Re₃P₄ (C2/m, No. 12) (r2SCAN structure, axes b < c < a) was studied in r2SCAN with spin–orbit coupling + Boltzmann transport with a constant mean free path (remark: not checked against measurements), where its Δρ_⊥/ρ_0 (orbital, averaged over three axes, Bλ = 100 T·nm) equals 0.87 %, its Δρ_⊥/ρ_0 (orbital, averaged over three axes, Bλ = 1000 T·nm) equals 29 %, its three-axis-averaged longitudinal orbital magnetoresistance at Bλ = 100 T·nm equals 0.58 % and its three-axis-averaged longitudinal orbital magnetoresistance at Bλ = 1000 T·nm equals 20 %. Within r2SCAN with spin–orbit coupling + Boltzmann transport with a constant mean free path, Pt₅AgP (P4/mmm, No. 123) (r2SCAN structure) (remark: not checked against measurements; the lattice has imaginary phonons at 295 K in one or more functionals) is found to have a Δρ_⊥/ρ_0 (orbital, averaged over three axes, Bλ = 100 T·nm) of 1.4 %, a Δρ_⊥/ρ_0 (orbital, averaged over three axes, Bλ = 1000 T·nm) of 47 %, a three-axis-averaged longitudinal orbital magnetoresistance at Bλ = 100 T·nm of 0.55 % and a three-axis-averaged longitudinal orbital magnetoresistance at Bλ = 1000 T·nm of 16 %. Within r2SCAN + Boltzmann transport with a constant mean free path, HfGe2 (Cmcm) (r2SCAN structure, axes c < a < b) (remark: not checked against measurements) is found to have a Δρ_⊥/ρ_0 (orbital, averaged over three axes, Bλ = 100 T·nm) of 3.1 %, a Δρ_⊥/ρ_0 (orbital, averaged over three axes, Bλ = 1000 T·nm) of 74 %, a three-axis-averaged longitudinal orbital magnetoresistance at Bλ = 100 T·nm of 2.1 % and a three-axis-averaged longitudinal orbital magnetoresistance at Bλ = 1000 T·nm of 38 %. LaPdSb (P6₃/mmc, No. 194) (r2SCAN structure) was studied in HSE06 + Boltzmann transport with a constant mean free path (remark: not checked against measurements; without dispersion, so weakly bound layers or chains may lie too far apart; its Fermi surface is small, so slight doping could change this greatly), where its Δρ_⊥/ρ_0 (orbital, averaged over three axes, Bλ = 100 T·nm) equals 2.8 %, its Δρ_⊥/ρ_0 (orbital, averaged over three axes, Bλ = 1000 T·nm) equals 120 %, its three-axis-averaged longitudinal orbital magnetoresistance at Bλ = 100 T·nm equals 0.52 % and its three-axis-averaged longitudinal orbital magnetoresistance at Bλ = 1000 T·nm equals 5.6 %. Within r2SCAN with spin–orbit coupling + Boltzmann transport with a constant mean free path, Heusler ScCu₂In (Fm-3m, No. 225) (r2SCAN structure) (remark: not checked against measurements) is found to have a Δρ_⊥/ρ_0 (orbital, averaged over three axes, Bλ = 100 T·nm) of 1.0 %, a Δρ_⊥/ρ_0 (orbital, averaged over three axes, Bλ = 1000 T·nm) of 44 %, a three-axis-averaged longitudinal orbital magnetoresistance at Bλ = 100 T·nm of 0.55 % and a three-axis-averaged longitudinal orbital magnetoresistance at Bλ = 1000 T·nm of 9.4 %. CaPdSn (Pnma, No. 62) (r2SCAN structure, axes b < a < c) was studied in LAK + Boltzmann transport with a constant mean free path (remark: not checked against measurements), where its Δρ_⊥/ρ_0 (orbital, averaged over three axes, Bλ = 100 T·nm) equals 1.6 %, its Δρ_⊥/ρ_0 (orbital, averaged over three axes, Bλ = 1000 T·nm) equals 35 %, its three-axis-averaged longitudinal orbital magnetoresistance at Bλ = 100 T·nm equals 0.63 % and its three-axis-averaged longitudinal orbital magnetoresistance at Bλ = 1000 T·nm equals 13 %. MgCd (Pmma, No. 51) (r2SCAN structure, axes b < a < c) was studied in PBEsol + Boltzmann transport with a constant mean free path (remark: not checked against measurements), where its Δρ_⊥/ρ_0 (orbital, averaged over three axes, Bλ = 100 T·nm) equals 3.6 %, its Δρ_⊥/ρ_0 (orbital, averaged over three axes, Bλ = 1000 T·nm) equals 80 %, its three-axis-averaged longitudinal orbital magnetoresistance at Bλ = 100 T·nm equals 1.7 % and its three-axis-averaged longitudinal orbital magnetoresistance at Bλ = 1000 T·nm equals 35 %. Pb₂P₃O₁₀ (Cm, No. 8) (r2SCAN structure, axes c < a < b) was studied in PBEsol + Boltzmann transport with a constant mean free path (remark: not checked against measurements), where its Δρ_⊥/ρ_0 (orbital, averaged over three axes, Bλ = 100 T·nm) equals 1.3 %, its Δρ_⊥/ρ_0 (orbital, averaged over three axes, Bλ = 1000 T·nm) equals 34 %, its three-axis-averaged longitudinal orbital magnetoresistance at Bλ = 100 T·nm equals 0.37 % and its three-axis-averaged longitudinal orbital magnetoresistance at Bλ = 1000 T·nm equals 12 %. Mg2Ir5GeB2 (P4/mbm) (r2SCAN structure) was studied in r2SCAN with spin–orbit coupling + Boltzmann transport with a constant mean free path (remark: not checked against measurements), where its Δρ_⊥/ρ_0 (orbital, averaged over three axes, Bλ = 100 T·nm) equals 4.4 %, its Δρ_⊥/ρ_0 (orbital, averaged over three axes, Bλ = 1000 T·nm) equals 120 %, its three-axis-averaged longitudinal orbital magnetoresistance at Bλ = 100 T·nm equals 2.1 % and its three-axis-averaged longitudinal orbital magnetoresistance at Bλ = 1000 T·nm equals 35 %. HfMo2 (P63/mmc) (r2SCAN structure) was studied in r2SCAN + Boltzmann transport with a constant mean free path (remark: not checked against measurements), where its Δρ_⊥/ρ_0 (orbital, averaged over three axes, Bλ = 100 T·nm) equals 2.0 %, its Δρ_⊥/ρ_0 (orbital, averaged over three axes, Bλ = 1000 T·nm) equals 45 %, its three-axis-averaged longitudinal orbital magnetoresistance at Bλ = 100 T·nm equals 0.61 % and its three-axis-averaged longitudinal orbital magnetoresistance at Bλ = 1000 T·nm equals 7.3 %. Nb₃B₃C (Cmcm, No. 63) (r2SCAN structure, axes c < a < b) was studied in r2SCAN + Boltzmann transport with a constant mean free path (remark: not checked against measurements), where its Δρ_⊥/ρ_0 (orbital, averaged over three axes, Bλ = 100 T·nm) equals 4.2 %, its Δρ_⊥/ρ_0 (orbital, averaged over three axes, Bλ = 1000 T·nm) equals 93 %, its three-axis-averaged longitudinal orbital magnetoresistance at Bλ = 100 T·nm equals 2.1 % and its three-axis-averaged longitudinal orbital magnetoresistance at Bλ = 1000 T·nm equals 24 %. Within r2SCAN with spin–orbit coupling + Boltzmann transport with a constant mean free path, BaCu₆As₂ (P4/mmm, No. 123) (r2SCAN structure) (remark: not checked against measurements) is found to have a Δρ_⊥/ρ_0 (orbital, averaged over three axes, Bλ = 100 T·nm) of 1.2 %, a Δρ_⊥/ρ_0 (orbital, averaged over three axes, Bλ = 1000 T·nm) of 31 %, a three-axis-averaged longitudinal orbital magnetoresistance at Bλ = 100 T·nm of 0.45 % and a three-axis-averaged longitudinal orbital magnetoresistance at Bλ = 1000 T·nm of 7.6 %. Within HSE06 + Boltzmann transport with a constant mean free path, TiPdGe (P-62m) (r2SCAN structure) (remark: not checked against measurements) is found to have a Δρ_⊥/ρ_0 (orbital, averaged over three axes, Bλ = 100 T·nm) of 2.2 %, a Δρ_⊥/ρ_0 (orbital, averaged over three axes, Bλ = 1000 T·nm) of 85 %, a three-axis-averaged longitudinal orbital magnetoresistance at Bλ = 100 T·nm of 0.77 % and a three-axis-averaged longitudinal orbital magnetoresistance at Bλ = 1000 T·nm of 10 %. Within HSE06 + Boltzmann transport with a constant mean free path, Ni₂VGa (Fm-3m, No. 225) (r2SCAN structure) (remark: not checked against measurements; the lattice has imaginary phonons at 295 K in one or more functionals) is found to have a Δρ_⊥/ρ_0 (orbital, averaged over three axes, Bλ = 100 T·nm) of 0.52 %, a Δρ_⊥/ρ_0 (orbital, averaged over three axes, Bλ = 1000 T·nm) of 31 %, a three-axis-averaged longitudinal orbital magnetoresistance at Bλ = 100 T·nm of 0.17 % and a three-axis-averaged longitudinal orbital magnetoresistance at Bλ = 1000 T·nm of 3.1 %. Within LAK + Boltzmann transport with a constant mean free path, RbIn₄ (I4/mmm, No. 139) (r2SCAN structure) (remark: not checked against measurements) is found to have a Δρ_⊥/ρ_0 (orbital, averaged over three axes, Bλ = 100 T·nm) of 3.3 %, a Δρ_⊥/ρ_0 (orbital, averaged over three axes, Bλ = 1000 T·nm) of 82 %, a three-axis-averaged longitudinal orbital magnetoresistance at Bλ = 100 T·nm of 1.2 % and a three-axis-averaged longitudinal orbital magnetoresistance at Bλ = 1000 T·nm of 18 %. Ca₃Hg₂ (P4/mbm, No. 127) (r2SCAN structure) was studied in HSE06 + Boltzmann transport with a constant mean free path (remark: not checked against measurements), where its Δρ_⊥/ρ_0 (orbital, averaged over three axes, Bλ = 100 T·nm) equals 4.9 %, its Δρ_⊥/ρ_0 (orbital, averaged over three axes, Bλ = 1000 T·nm) equals 66 %, its three-axis-averaged longitudinal orbital magnetoresistance at Bλ = 100 T·nm equals 2.0 % and its three-axis-averaged longitudinal orbital magnetoresistance at Bλ = 1000 T·nm equals 23 %. Within LAK + Boltzmann transport with a constant mean free path, L12 LaSn₃ (r2SCAN structure) (remark: not checked against measurements) is found to have a Δρ_⊥/ρ_0 (orbital, averaged over three axes, Bλ = 100 T·nm) of 2.2 %, a Δρ_⊥/ρ_0 (orbital, averaged over three axes, Bλ = 1000 T·nm) of 49 %, a three-axis-averaged longitudinal orbital magnetoresistance at Bλ = 100 T·nm of 1.5 % and a three-axis-averaged longitudinal orbital magnetoresistance at Bλ = 1000 T·nm of 20 %. Within PBEsol + Boltzmann transport with a constant mean free path, RbAg₅Se₃ (P4/nbm, No. 125) (r2SCAN structure) (remark: not checked against measurements; its Fermi surface is small, so slight doping could change this greatly) is found to have a Δρ_⊥/ρ_0 (orbital, averaged over three axes, Bλ = 100 T·nm) of 2.8 %, a Δρ_⊥/ρ_0 (orbital, averaged over three axes, Bλ = 1000 T·nm) of 99 %, a three-axis-averaged longitudinal orbital magnetoresistance at Bλ = 100 T·nm of 1.1 % and a three-axis-averaged longitudinal orbital magnetoresistance at Bλ = 1000 T·nm of 18 %. Within PBEsol + Boltzmann transport with a constant mean free path, La₇Pt₃ (P6₃mc, No. 186) (r2SCAN structure) (remark: not checked against measurements) is found to have a Δρ_⊥/ρ_0 (orbital, averaged over three axes, Bλ = 100 T·nm) of 5.7 %, a Δρ_⊥/ρ_0 (orbital, averaged over three axes, Bλ = 1000 T·nm) of 130 %, a three-axis-averaged longitudinal orbital magnetoresistance at Bλ = 100 T·nm of 2.6 % and a three-axis-averaged longitudinal orbital magnetoresistance at Bλ = 1000 T·nm of 36 %. rock-salt SnP (Fm-3m, No. 225) (r2SCAN structure) was studied in PBEsol + Boltzmann transport with a constant mean free path (remark: not checked against measurements), where its Δρ_⊥/ρ_0 (orbital, averaged over three axes, Bλ = 100 T·nm) equals 0.21 %, its Δρ_⊥/ρ_0 (orbital, averaged over three axes, Bλ = 1000 T·nm) equals 8.6 %, its three-axis-averaged longitudinal orbital magnetoresistance at Bλ = 100 T·nm equals 0.056 % and its three-axis-averaged longitudinal orbital magnetoresistance at Bλ = 1000 T·nm equals 3.4 %. CaGaGe (P63/mmc) (r2SCAN structure) was studied in LAK + Boltzmann transport with a constant mean free path (remark: not checked against measurements), where its Δρ_⊥/ρ_0 (orbital, averaged over three axes, Bλ = 100 T·nm) equals 1.2 %, its Δρ_⊥/ρ_0 (orbital, averaged over three axes, Bλ = 1000 T·nm) equals 50 %, its three-axis-averaged longitudinal orbital magnetoresistance at Bλ = 100 T·nm equals 0.40 % and its three-axis-averaged longitudinal orbital magnetoresistance at Bλ = 1000 T·nm equals 12 %. Within r2SCAN with spin–orbit coupling + Boltzmann transport with a constant mean free path, Hf₅GaSn₃ (P6₃/mcm, No. 193) (r2SCAN structure) (remark: not checked against measurements) is found to have a Δρ_⊥/ρ_0 (orbital, averaged over three axes, Bλ = 100 T·nm) of 3.8 %, a Δρ_⊥/ρ_0 (orbital, averaged over three axes, Bλ = 1000 T·nm) of 74 %, a three-axis-averaged longitudinal orbital magnetoresistance at Bλ = 100 T·nm of 1.3 % and a three-axis-averaged longitudinal orbital magnetoresistance at Bλ = 1000 T·nm of 18 %. CaAuCd (Pnma) (r2SCAN structure, axes b < a < c) was studied in r2SCAN + Boltzmann transport with a constant mean free path (remark: not checked against measurements), where its Δρ_⊥/ρ_0 (orbital, averaged over three axes, Bλ = 100 T·nm) equals 3.1 %, its Δρ_⊥/ρ_0 (orbital, averaged over three axes, Bλ = 1000 T·nm) equals 58 %, its three-axis-averaged longitudinal orbital magnetoresistance at Bλ = 100 T·nm equals 1.4 % and its three-axis-averaged longitudinal orbital magnetoresistance at Bλ = 1000 T·nm equals 20 %. Within PBEsol + Boltzmann transport with a constant mean free path, TaNiB (Cmcm, No. 63) (r2SCAN structure, axes c < a < b) (remark: not checked against measurements) is found to have a Δρ_⊥/ρ_0 (orbital, averaged over three axes, Bλ = 100 T·nm) of 1.2 %, a Δρ_⊥/ρ_0 (orbital, averaged over three axes, Bλ = 1000 T·nm) of 44 %, a three-axis-averaged longitudinal orbital magnetoresistance at Bλ = 100 T·nm of 0.47 % and a three-axis-averaged longitudinal orbital magnetoresistance at Bλ = 1000 T·nm of 11 %.